Simulation summary

formula; symmetry; method; remark; enthalpy of formation [eV per atom]; experimental value
AlGaO₆W; P-31c; r2SCAN+D3(BJ); -; -2.46; -
Sc₃SiTe₂; Immm; N12; -; -0.98; -
CdInN₄PZn; Pc; PBEsol; -; -0.26; -
HfTi2ZrN4; P3m1; revTPSS; -; -1.72; -
Zn2Sn2AsBi3; C2; r2SCAN; -; -0.01; -
Hf₂SnTa; Cmcm; MS0; -; -0.26; -
ordered Ba₀.₅Ca₀.₅Te; R3m; rSCAN; doubtful: it includes the strain energy of another functional's geometry; -1.90; -
K₂Li₂Se₄Zr; C2/m; r2SCAN; -; -1.54; -
ordered GeS₀.₈Te₀.₂; C2/m; HSE06; -; -0.09; -
Ag₂AsLiTe₄; I-4; optB88-vdW; doubtful: it includes the strain energy of another functional's geometry; -0.11; -
CN₂NbZr₂; I4mm; PBEsol; -; -1.38; -
AgAuCl₆; P312; r2SCAN-L; -; -0.32; -
ordered Mg₀.₂₅Cd₀.₂₅Zn₀.₅Te; P3m1; WC; doubtful: it includes the strain energy of another functional's geometry; -0.48; -
InO₄Sb; I-4; PBEsol; doubtful: it relaxed to a cell whose proportions differ from the given one's by over 8%; -1.23; -
Br₂ClY; P1; r2SCAN+D3(BJ); -; -2.47; -
AlGaS₄Zn; I-4; SevenNet-0 (machine-learned potential); -; -0.88; -
BaGe₃Si; I4mm; SCAN; -; -0.21; -
Cl₆Cu₂NaSc; R-3; AM05; -; -1.47; -
Bi₂LaY; R-3m; HSE06; -; -1.23; -
Sc2SiSe; P4/mmm; LDA; -; -1.26; -
NbSbTa₂; P4₂/mmc; PBEsol; -; -0.21; -
MgBe3O4; Cm; r2SCAN; -; -2.85; -
SrGe2; I41/amd; vdW-DF2; -; -0.46; -
CdK₂SiTe₄; I-42m; WC; -; -0.58; -
Mg₂SSe₄TeZn₄; Cm; LDA; doubtful: it includes the strain energy of another functional's geometry; -0.72; -
Hg4SSe2Te; Pmm2; PET-OMAD-S (machine-learned potential); -; -0.17; -
AlB2-type VB2; P6/mmm; HSE06; doubtful: it includes the strain energy of another functional's geometry; -0.81; formation enthalpy = -203.9 kJ/mol (hexagonal)
MoTaTiW; P4mm; PET-OMat-S (machine-learned potential); -; -0.05; -
AsB₅N₂P₂; R3m; PET-OMat-S (machine-learned potential); -; -0.11; -
BaKP; F-43m; SCAN; -; -0.86; -
Co₃FePt₂; P2/m; r2SCAN; -; -0.13; -
AlV₂; Cmcm; HSE06; -; -0.24; -